DFT results

mBEEF gives Pb2BiNbO6 [P4/mmm] a density of states within about 0.2 eV of the Fermi level of 0.171 states/eV per atom.